Calculated properties

Tetrakis(dimethylamido)hafnium adsorbed on amorphous HfO₂ bearing 6.7 fluorine atoms per square nanometer (1.19 nm² of surface per supercell) was studied in transition-state theory on HSE06-D3(BJ)//r2SCAN+rVV10 (remark: not checked against measurements; one patch of a glass that a learned potential made; the slab has a lower form), where its Arrhenius activation energy for molecular desorption (250 °C) equals 2.75 eV, its base-10 logarithm of the rate constant for desorption of the intact molecule in s⁻¹ at 150 °C equals -9.6, its base-10 logarithm of the rate constant for desorption of the intact molecule in s⁻¹ at 250 °C equals -3.3, its base-10 logarithm of the rate constant for desorption of the intact molecule in s⁻¹ at 350 °C equals 0.9 and its base-10 logarithm of the rate constant for desorption of the intact molecule in s⁻¹ at 450 °C equals 4.0. H2 adsorbed on a-SiO₂ at 4.1 OH nm⁻² with surface-bound O-Ru(EtCp)* from the Ru(EtCp)(pyrrolyl) + O-H* ligand-exchange step with pyrrole elimination (1.45 nm² of surface per supercell) was studied in transition-state theory on ωB97M-V//r2SCAN+rVV10 (remark: not checked against measurements; one patch of a glass that a learned potential made; the precursor's own reaction is doubtful; the slab has a lower form), where its Arrhenius activation energy for molecular desorption (250 °C) equals 0.35 eV, its base-10 logarithm of the rate constant for desorption of the intact molecule in s⁻¹ at 150 °C equals 11.0, its base-10 logarithm of the rate constant for desorption of the intact molecule in s⁻¹ at 250 °C equals 11.8, its base-10 logarithm of the rate constant for desorption of the intact molecule in s⁻¹ at 350 °C equals 12.3 and its base-10 logarithm of the rate constant for desorption of the intact molecule in s⁻¹ at 450 °C equals 12.7. Bis(hexafluoroacetylacetonato)copper adsorbed on Ru (0001), bare (1.57 nm² of surface per supercell) was studied in transition-state theory on rev-vdW-DF2//r2SCAN+rVV10 (remark: this method missed its lab check on desorption; crowded by its periodic images; the adsorbed molecule has a nearly broken bond), where its Arrhenius activation energy for molecular desorption (250 °C) equals 4.73 eV, its base-10 logarithm of the rate constant for desorption of the intact molecule in s⁻¹ at 150 °C equals -34.7, its base-10 logarithm of the rate constant for desorption of the intact molecule in s⁻¹ at 250 °C equals -23.9, its base-10 logarithm of the rate constant for desorption of the intact molecule in s⁻¹ at 350 °C equals -16.6 and its base-10 logarithm of the rate constant for desorption of the intact molecule in s⁻¹ at 450 °C equals -11.4. Within transition-state theory on rev-vdW-DF2//r2SCAN+rVV10, tris(cyclopentadienyl)lanthanum adsorbed on a full inhibitor layer of butanethiol (bound by BuSH → C4H9S* + ½ H2; 5.6 per nm²) on clean (100) surface of TiN (1.78 nm² of surface per supercell) (remark: not checked against measurements; the reference layer relaxed to a lower form; with estimated vibrations) is found to have an Arrhenius activation energy for molecular desorption (250 °C) of 0.51 eV, a base-10 logarithm of the rate constant for desorption of the intact molecule in s⁻¹ at 150 °C of 11.5 and a base-10 logarithm of the rate constant for desorption of the intact molecule in s⁻¹ at 250 °C of 12.7. Within transition-state theory on optB88-vdW//r2SCAN+rVV10, isopropoxodimethylaluminium adsorbed on a full inhibitor layer of aniline (bound by aniline → C6H6N* + ½ H2; 2.7 per nm²), less one molecule per cell, on W (110), bare (1.48 nm² of surface per supercell) (remark: not checked against measurements; with estimated vibrations) is found to have an Arrhenius activation energy for molecular desorption (250 °C) of 1.87 eV, a base-10 logarithm of the rate constant for desorption of the intact molecule in s⁻¹ at 150 °C of -2.4, a base-10 logarithm of the rate constant for desorption of the intact molecule in s⁻¹ at 250 °C of 1.9 and a base-10 logarithm of the rate constant for desorption of the intact molecule in s⁻¹ at 350 °C of 4.7.